First-principles data

With PBE+D3(BJ), we obtain for neutral Al_As in zinc-blende AlAs (supercell of 32 atoms, under aluminum-rich conditions) (remark: doubtful: it includes the strain energy of another functional's geometry) a formation energy E_f of 3.00 eV. Calculations on the (100) surface of ZrTiSi2 in Pmn21 (9.2 Å film) with PBE yield an average DOS within approximately ±0.2 eV of the Fermi level of 0.517 states/eV per atom. Calculations on Sb substituting for Se (site 2 of 3) in In3GaSe3S in P3m1 (under -1.5% of biaxial strain in the (0001) plane (on the ordered crystal's own axes), 16.7% Sb) with PBE+D3 (remark: doubtful) yield a total spin moment per cell of 0.190 μ_B and a largest local magnetic moment (spin contribution) of 0.148 μ_B. Calculations on the (010) surface of TaW in Cmmm (11.5 Å film) with WC (remark: doubtful: it includes the strain energy of another functional's geometry) yield a surface formation energy of 2.98 J/m². Calculations on Lu_Hf (6-fold site) in Hf₂S₂SeTe in P3m1 (1-in-8 replacement) with LDA (remark: doubtful: it includes the strain energy of another functional's geometry) yield a ΔE_sub of -0.28 eV. With rVV10, we obtain for W4S3Te5 in P3m1 an a-axis lattice constant of 3.445 Å and a unit-cell parameter c of 27.10 Å. With AM05, we obtain for Mo₃WGe₄Si₄ in I4mm an average DOS within approximately ±0.4 eV of the Fermi level of 0.178 states/eV per atom. With PBE, we obtain for Y_La in CaCu5-type LaNi₅ (x_Y = 25%) an a-axis lattice constant of 4.970 Å, a unit-cell parameter c of 3.979 Å, an average bond length at the dopant site (18 nearest neighbors) of 3.057 Å and a relative variation of the volume per atom of -1.285 %.